Calculated properties

Compound  Symmetry  Case  Theory  Electron work function [eV]  experiment
tetragonal Ce2BiN2  I4/mmm  (001)-oriented surface  r2SCAN  4.99  -
cubic YbPt  Pm-3m  (211)-oriented surface  r2SCAN+rVV10  3.14  -
cubic LiPd2Bi  Fm-3m  (110)-oriented surface  r2SCAN  4.00  -
NbPSe  Immm  (011) surface  PBE  5.17  -
hexagonal Mo5N6  P63/mcm  (10-12)-oriented surface  r2SCAN  4.33  -
rhombohedral Er3Pt2  R-3  (0001)-oriented surface  r2SCAN  3.40  -
ZrSi2-type LuGe2  -  (111)-oriented surface  r2SCAN  4.00  -
ThPt2Ge2  P4/nmm  (102) surface  r2SCAN+rVV10  4.22  -
tetragonal LaZrTa5W3  P4/nmm  (001)-oriented surface  r2SCAN  2.93  -
hexagonal AcPtSn  P63/mmc  (0001)-oriented surface  r2SCAN+rVV10  2.12  -
monoclinic WB3 (tungsten triboride)  C2/m  (100)-oriented surface  r2SCAN  5.27  -
Sr2Pt2In  Immm  (001) surface  PBE  2.13  -
orthorhombic ditungsten carbide  -  (101)-oriented surface  r2SCAN  4.43  W2C (phase not stated): work function 3.8 eV
AuIn2  Fm-3m  (111) surface  PBE  3.94  -
tetragonal CaBeSi  P4/nmm  (001)-oriented surface  r2SCAN+rVV10  2.32  -
B19 VPt  Pmma  (001) surface  PBE  4.97  -
kagome metal CsTi3Bi5  -  (0001)-oriented surface  r2SCAN+rVV10  2.41  -
MgPtSi  Pnma  (101) surface  r2SCAN  3.60  -
cubic Au3Zn3Ga4  Im-3m  (110)-oriented surface  r2SCAN+rVV10  4.36  -
CuSe2  Pnnm  (101) surface  PBE  5.10  -
CePa2  P6/mmm  (11-20) surface  PBE  3.30  -
LaRhGe  Pmmn  (001) surface  r2SCAN+rVV10  2.37  -
tetragonal YH (yttrium monohydride)  P42/mmc  (101)-oriented surface  r2SCAN+rVV10  3.27  -
orthorhombic BaAc2Pd2Pt  Cmcm  (010)-oriented surface  r2SCAN+rVV10  1.97  -